Computed values

Task: estimate the r²SCAN with half a core hole result for an O atom (neighbours Ga at 1.92 Å (which has 4 O), In at 2.27 Å (6 O), Zn at 2.28 Å (5 O), In at 2.33 Å (6 O), In at 2.51 Å (6 O)) in a-In–Ga–Zn–O with cation ratio In:Ga:Zn = 3:2:1 (defect-free, melt-quenched sample 5, broadened by 1 eV, energy scale aligned to the experimental peak of ZnO) (remark: not checked against measurements; a learned potential made the glass).
Answer: peak cross-section of the O K-edge absorption (1st of 4 peaks) 1.19 Mb, peak cross-section of the O K-edge absorption (2nd of 4 peaks) 0.84 Mb, peak cross-section of the O K-edge absorption (3rd of 4 peaks) 1.07 Mb and peak cross-section of the O K-edge absorption (4th of 4 peaks) 0.68 Mb

Task: estimate the r²SCAN with a full core hole result for an O atom (neighbours Ga at 1.88 Å (which has 4 O), Ga at 1.88 Å (5 O), In at 2.07 Å (5 O); 3.93 Å from the defect) at an O vacancy (charge 0; the missing O was bonded to 2 In, 1 Ga and 1 Zn; nearest metals Zn at 1.5 Å, In at 1.9 Å, Ga at 2.1 Å, In at 3.0 Å and Ga at 3.6 Å) in amorphous InGaZnO₄ quenched at 3 K/ps (1 eV smearing, energy calibration from the experimental ZnO peak position) (remark: not checked against measurements; a learned potential made the glass; includes a lasting rearrangement of the glass).
Answer: peak cross-section of the O K-edge absorption (1st of 2 peaks) 0.63 Mb and peak cross-section of the O K-edge absorption (2nd of 2 peaks) 1.39 Mb

Q: What does LAK with a full core hole on r²SCAN geometries give for the mean spectrum of 64 random O atoms in amorphous In-Ga oxide (In:Ga = 1:2) (defect-free, 1 eV broadening, energy scale calibrated to ZnO's measured peak) (remark: not checked against measurements; a learned potential made the glass)?
A: The peak cross-section of the O K-edge absorption (the only peak) is 0.97 Mb.